At the hybrid DFT (HSE06) level, a (010)-oriented MgCdHgTe3 surface in Cm, No. 8 (4.6 Å thick film) shows an E_vac − E_VBM of 5.92 eV.
At the DFT (PBEsol) level, a two-dimensional structure of CuI (cuprous iodide) shows an E_vac − E_VBM of 4.67 eV.
According to r2SCAN+D3(BJ), a sheet of PtSSe in Cm (1 layer) (remark: doubtful) has an E_vac − E_VBM of 5.99 eV.
According to hybrid DFT (HSE06), a (11-20)-oriented CdZnSe2 surface in R3m, No. 160 (6.2 Å thick film) has an E_vac − E_VBM of 6.27 eV.
At the HISS+SOC level, a (11-20)-oriented MgCdSTe surface in R3m, No. 160 (8.6 Å thick film) shows an E_vac − E_VBM of 6.12 eV.
According to r2SCAN+D3(BJ), a (110)-oriented RbScO2 surface in I-42d, No. 122 (8.4 Å thick film) has an E_vac − E_VBM of 4.45 eV.
At the HSE06@PBE level, a two-dimensional structure of CdCl2 (cadmium(II) chloride) in R-3m, No. 166 (3-layer slab) shows an E_vac − E_VBM of 8.91 eV.
At the HISS level, a (100)-oriented Si7C surface in I-42m, No. 121 (5.2 Å thick film) shows an E_vac − E_VBM of 4.64 eV.
At the DFT (r2SCAN) level, a (110)-oriented YScN2 surface in I41/amd, No. 141 (6.6 Å thick film) shows an E_vac − E_VBM of 3.16 eV.
At the r2SCAN+D3(BJ) level, a two-dimensional structure of Bi2Se2Te in R3m, No. 160 (2-layer slab) (remark: doubtful) shows an E_vac − E_VBM of 5.10 eV.
At the TASK level, the (001) surface of ScAsSe in Pnma (9.0 Å film) shows an E_vac − E_VBM of 4.61 eV.
At the hybrid DFT (HSE06) level, a (11-20)-oriented MgZn3SSe3 surface in P3m1, No. 156 (7.9 Å thick film) shows an E_vac − E_VBM of 6.66 eV.